At the PBE+D3(BJ) level, Pt$_2$SnS$_6$ (space group #162) ((0001) biaxial strain, ε = +1%) (remark: doubtful) shows a static dielectric constant ε$_0$ of 15.1.

According to PBE+D3(BJ), AlB$_3$N$_4$ (space group #44) (pressurized to 1 GPa) has a unit-cell edge length a of 2.636 angstrom, a unit-cell parameter b of 12.37 angstrom, a cell parameter along the c axis of 4.707 angstrom, a crystallographic density D$_x$ of 2.498 g cm⁻³, an average distance from each atom to its closest neighbor of 1.498 angstrom and a shortest Al–neighbor distance in the first coordination shell of 1.662 angstrom.